Calculated properties

Within RPBE, Hf3ZrSi4S4 (No. 107) is found to have an energy of mixing from ZrSiS and HfSiS in the P4/nmm structure of -0.116 meV/atom.